Calculated properties

Crystal, Space group, Case, Method, Remark, Formation energy per atom [eV per atom]
monoclinic Ag8In2Sn, C2/m, -, DFT-PBEsol, -, -0.04
tetragonal Ba2Ag, I4/mmm, -, DFT-r2SCAN, -, -0.18
orthorhombic bismuth indate (BiInO3), Pna2_1, -, DFT-r2SCAN, -, -1.57
monoclinic Pd3NiGe4, Pm, -, DFT-PBEsol, -, -0.46
hexagonal Sc2InSe, P6_3/mmc, -, DFT-PBEsol, -, -1.05
tetragonal Ba2AgSbO6, I4/m, -, MACE-MPA-0 (machine-learned potential), -, -1.83
Pb6STeSe4, Cm, -, DFT-HSE06, -, -0.57
Sr2GaSbP, P21/m, -, DFT-PBEsol, -, -0.83
trigonal MgRh3In2, P-3m1, -, r2SCAN+SOC, -, -0.60
cubic MgSc2Ir, Fm-3m, -, DFT-PBEsol, -, -0.54
Rh8Sn, I4/mmm, -, r2SCAN+SOC, -, -0.07
tetragonal RuPt2Ni2Al5, P4mm, -, PET-OMat-S (machine-learned potential), -, -0.79
orthorhombic LiRuO3, Pnma, -, DFT-r2SCAN, -, -1.40
ZnAl2SeTe3, P1, -, DFT-r2SCAN, -, -0.67
tetragonal Sr2Rh4ZnSn3, P-4m2, -, rev-vdW-DF2, -, -0.36
NbMo2Se6, Cm, "sheet, 1 layer", r2SCAN+D3(BJ), -, -0.72
Ta2CSb2, R-3m, -, MS-B86bl, doubtful: it includes the strain energy of another functional's geometry, -0.32
hexagonal Bi3CuSiSe7, P6_3, -, DFT-r2SCAN, -, -0.39
rhombohedral Sc2In2TeSe3, R3m, -, DFT-PBEsol, -, -1.08
monoclinic In6Al2Sb3P3As2, Cm, -, DFT-PBEsol, -, -0.14
monoclinic Ti2MnS6, C2/m, -, r2SCAN+rVV10, -, -1.35
tetragonal Cs2KMoBr4Cl2, I4/mmm, -, DFT-r2SCAN, -, -1.75
rhombohedral GaGeSe, R-3m, -, SCAN+rVV10, doubtful: it includes the strain energy of another functional's geometry, -0.39
rhombohedral Mg2LaZn2Sn2, R-3m, -, DFT-r2SCAN, -, -0.34